Calculated properties

| formula | space group | theory | compressive thermal stress along a per unit temperature rise in a fixed cell at room temperature [MPa/K] | temperature derivative of thermal pressure in the b direction at room temperature [MPa/K] | thermal pressure coefficient along the c axis at room temperature [MPa/K] |
|---|---|---|---|---|---|
| anti-CdI2-type dititanium oxide | - | r2SCAN | 4.3 | 4.3 | 4.8 |
| SrSc2S4 | Pnma | r2SCAN | 2.5 | 2.5 | 2.4 |
| SrAgAs | P6_3/mmc | r2SCAN | 2.9 | 2.9 | 2.0 |
| germanium diselenide (GeSe2) | Fdd2 | r2SCAN+rVV10 | 0.86 | 0.78 | 0.61 |
| CaAl2O(BO3)2 | R-3c | r2SCAN | -0.10 | -0.10 | 0.10 |
| rhombohedral BaTiO3 | R3m | r2SCAN | 3.6 | 3.6 | 2.9 |
| gadolinium scandate (GdScO3) | Pnma | r2SCAN | 4.0 | 3.3 | 4.7 |
| SrCaSn | Pnma | r2SCAN | 1.4 | 1.7 | 1.4 |
| Hf3AlN | Cmcm | r2SCAN | 3.0 | 3.5 | 3.3 |
| WC-type ruthenium monoboride | - | r2SCAN | 4.8 | 4.8 | 5.5 |
| Hf3Ge2 | P4/mbm | r2SCAN | 3.5 | 3.5 | 3.2 |
| Sc6MoO12 | R-3 | r2SCAN | 3.9 | 3.9 | 4.4 |
| Cu2MgGeSe4 | I-42m | r2SCAN | 1.7 | 1.7 | 1.7 |
| Sr6GaN5 | P6_3/mcm | r2SCAN | 2.3 | 2.3 | 2.4 |
| MoB | I41/amd | r2SCAN | 5.5 | 5.5 | 4.8 |
| Nb3Si2 | P4/mbm | r2SCAN | 4.2 | 4.2 | 3.4 |
| InGaO3 | R-3 | r2SCAN | 4.1 | 4.1 | 3.8 |
| lithium niobite (LiNbO2) | - | r2SCAN | 5.2 | 5.2 | 5.2 |
| Ca2Zr7O16 | R-3 | r2SCAN | 4.4 | 4.4 | 4.4 |
| CrB-type tantalum monoboride | - | r2SCAN | 4.2 | 4.5 | 4.2 |
| Ti2AlC MAX phase | - | r2SCAN | 3.1 | 3.1 | 2.7 |
| Ti3VC4 | Cmmm | r2SCAN | 5.4 | 5.8 | 5.3 |
| stillwellite-type lanthanum borogermanate | P3_1 | r2SCAN | 1.4 | 1.4 | 2.9 |
| UFe4Al8 | I4/mmm | r2SCAN | 3.7 | 3.7 | 3.9 |